Calculated properties

Mn2CeSi2 in No. 139; r2SCAN meta-GGA; electrons per atom (filled shells, Si 3p) 3.2; band centre from the Fermi level (filled shells, Si 3p) -3.23 eV
Tl2CuCo3F12 in P1; r2SCAN+U; electrons per atom (filled shells, Co 3d) 6.8; band centre from the valence band top (filled shells, Co 3d) -4.63 eV; electrons per atom (filled shells, F 2p) 5.7; band centre from the valence band top (filled shells, F 2p) -4.12 eV
La3RhIn3Si2 in P-62m; r2SCAN meta-GGA; electrons per atom (filled shells, In 5s) 1.1; band centre from the Fermi level (filled shells, In 5s) -6.01 eV; electrons per atom (filled shells, In 5p) 1.9; band centre from the Fermi level (filled shells, In 5p) -2.92 eV; electrons per atom (filled shells, Si 3p) 2.9; band centre from the Fermi level (filled shells, Si 3p) -2.35 eV
LaFeGa2 in Cmcm; r2SCAN meta-GGA; electrons per atom (filled shells, La 5d) 2.2; band centre from the Fermi level (filled shells, La 5d) -2.17 eV; electrons per atom (filled shells, La 4f) 0.2; band centre from the Fermi level (filled shells, La 4f) -1.47 eV; electrons per atom (filled shells, Fe 3d) 6.6; band centre from the Fermi level (filled shells, Fe 3d) -2.74 eV
Ti2Hf2N3 in No. 12; r2SCAN meta-GGA; electrons per atom (filled shells, Hf 5d) 2.5; band centre from the Fermi level (filled shells, Hf 5d) -3.83 eV; electrons per atom (filled shells, Ti 3d) 2.7; band centre from the Fermi level (filled shells, Ti 3d) -2.78 eV; electrons per atom (filled shells, N 2p) 4.1; band centre from the Fermi level (filled shells, N 2p) -5.65 eV
SnCs2IBrCl2 in No. 107; r2SCAN+rVV10; electrons per atom (filled shells, Cs 5p) 6.0; band centre from the valence band top (filled shells, Cs 5p) -8.60 eV; electrons per atom (filled shells, Sn 5s) 1.9; band centre from the valence band top (filled shells, Sn 5s) -5.67 eV; electrons per atom (filled shells, Sn 5p) 1.5; electrons per atom (filled shells, I 5p) 5.6
henmilite (Ca2Cu[B(OH)4]2(OH)4) in P-1; r2SCAN+U; electrons per atom (filled shells, O 2p) 5.1; band centre from the valence band top (filled shells, O 2p) -3.78 eV
Mn2MgNaO4 in No. 2; r2SCAN+U; electrons per atom (filled shells, Mn 3d) 5.1; band centre from the valence band top (filled shells, Mn 3d) -3.46 eV; electrons per atom (filled shells, O 2p) 5.3; band centre from the valence band top (filled shells, O 2p) -3.73 eV
Fr2NpBr6 in Fm-3m; r2SCAN+U; electrons per atom (filled shells, Np 6d) 2.3; electrons per atom (filled shells, Np 5f) 3.8; band centre from the valence band top (filled shells, Np 5f) -0.75 eV; electrons per atom (filled shells, Br 4p) 5.4; band centre from the valence band top (filled shells, Br 4p) -1.10 eV
V12FeAl3 in Pmmm; r2SCAN meta-GGA; electrons per atom (filled shells, V 3d) 4.0; band centre from the Fermi level (filled shells, V 3d) -1.50 eV; electrons per atom (filled shells, Fe 3d) 6.8; band centre from the Fermi level (filled shells, Fe 3d) -2.35 eV; electrons per atom (filled shells, Al 3p) 2.6; band centre from the Fermi level (filled shells, Al 3p) -2.66 eV
Ga2MgCa2 in No. 12; r2SCAN meta-GGA; electrons per atom (filled shells, Ga 4s) 1.5; band centre from the Fermi level (filled shells, Ga 4s) -5.97 eV; electrons per atom (filled shells, Ga 4p) 3.2; band centre from the Fermi level (filled shells, Ga 4p) -1.54 eV
Ga3IrMg3 in No. 12; r2SCAN meta-GGA; electrons per atom (filled shells, Ir 5d) 8.4; band centre from the Fermi level (filled shells, Ir 5d) -2.66 eV; electrons per atom (filled shells, Ga 4s) 1.4; band centre from the Fermi level (filled shells, Ga 4s) -6.47 eV; electrons per atom (filled shells, Ga 4p) 2.7; band centre from the Fermi level (filled shells, Ga 4p) -3.02 eV